[r²SCAN+rVV10] FE Hf0.5Zr0.5O2(111) (Pca2_1) between (111)-oriented platinum plates with no voltage across them, 6 cation planes thick, ordered alloy, fcc Pt strained to fit the film, abrupt single-domain model, polarization counted from cubic fluorite, with Ta in place of all the outermost cations and 1/2 O added for each outermost cation at its top interface, polarized away from the top interface (remark: not checked against measurements): bulk-averaged out-of-plane polar cation–anion offset Δz_bulk = 0.17 angstrom
[r²SCAN+rVV10] a shorted capacitor of wurtzite Ga0.67Sc0.33N (0001) between Ti-ended TiB2(0001) electrodes, 8 cation planes thick, ordered alloy with zigzag chains of the rarer cation, AlB2-type TiB2 strained to fit the film, single domain (remark: not checked against measurements): bulk-averaged out-of-plane polar cation–anion offset Δz_bulk = 0.58 angstrom